Ti2NbZn in Fm-3m | r²SCAN+rVV10, with independent particles | film's extinction coefficient k at 193 nm 1.84 | film's refractive index n at 193 nm 1.19 | thickness for an optical density of 3 at 193 nm 60 nm
V8MgO20 in No. 6 | r²SCAN+rVV10 | bulk modulus 58 GPa
Rh2SrB2 in No. 70 | r²SCAN, intrinsic part, bands filled at 300 K | spin Hall conductivity in r2SCAN with the spin along its own flow 28 ħ/e S/cm | spin Hall conductivity in r2SCAN 27 ħ/e S/cm
MgRb6Cl8 in No. 225 | DFT (r2SCAN) | lattice thermal conductivity in its best direction at 300 K by the Boltzmann equation in r2SCAN 0.90 W/(m K) | rise in the lattice thermal conductivity in r2SCAN at 300 K with one isotope of each element 0.52 %
In2Cd3S6 in No. 8 | r²SCAN+rVV10 | formation energy -0.7 eV per atom
B2 PdBe in Pm-3m | Meep, on r²SCAN | wire-grid extinction ratio at 365 nm 21.8 dB | wire-grid transmittance at 365 nm 64 %
Ni-diopside (NiCaSi2O6), bands: r2scan, kelvin: 600 | r²SCAN+DMFT on the frontier bands at 600 K, paramagnetic | paramagnet's gap by DMFT on the frontier bands 6.5 eV | paramagnet's lasting local moment along one axis by DMFT on the frontier bands 2 μB
Ga3LaBaO7 in No. 35, gap: own | MPB, on r²SCAN | shortest wavelength at which a waveguide's dispersion is anomalous 691 nm